DFT results

ωB97M-V//r2SCAN+rVV10 run on amorphous SiO₂ with 4.1 OH/nm², reaction [C4H10O3P]* + Ru(tmm)(CO)3 → [C4H10O3P]Ru(tmm)(CO)2* + CO (Ru(tmm)(CO)3 = tricarbonyl(trimethylenemethane)ruthenium) at a full inhibitor layer of butylphosphonic acid (bound by BuPO3H2 + OH* → PC4H10O3* + H2O; 3.4 per nm²), less one molecule per cell,, 1.45 nm² surface unit cell (remark: not checked against measurements; an unconfirmed saddle; one patch of a glass that a learned potential made; the slab has a lower form) finished: energy of the transition state with respect to the separated reactants = 0.83 eV, ETS − EIS, with the adsorbed state as initial state (IS) = 1.64 eV
r2SCAN-D4//PBE0-D3(BJ) run on gas-phase reaction Sb(OEt)3 + H2O → Sb(OH)(OEt)2 + EtOH (remark: not checked against measurements; the barrier from the reactants' complex may be much higher) finished: ΔH^‡ at 298 K for one step, referenced to isolated reactants = 25.0 kJ/mol
HSE06 on r2SCAN geometries run on am-InGaZnO₄, O atom (bonded to 2 In and 2 Zn; 2.83 Å from the defect) at an O vacancy (charge 0; the missing O was bonded to 1 In, 1 Ga and 2 Zn; nearest metals Ga at 1.8 Å, In at 2.3 Å, Zn at 2.5 Å, Zn at 2.5 Å and Zn at 3.2 Å) (remark: such values missed their lab check; a learned potential made the glass) finished: C_Q (e²qQ/h) of ¹⁷O = -1.20 MHz
r2SCAN+rVV10 run on a-SiN:H ([H] = 20 at.%, cell composition Si₄₄N₆₂H₂₆), one CO molecule, lowest-energy interstitial site of one cell, centre 2.91 Å from the nearest pristine host atom, shortest contact with the host C···H 2.39 Å (remark: not checked against measurements; the glass is a bond-switching model; for the intact gas, which may also react with the glass) finished: gas insertion energy E_ins (w.r.t. the free gas, negative for binding) = -0.41 eV, ZPE term in the dissolution energy = 0.02 eV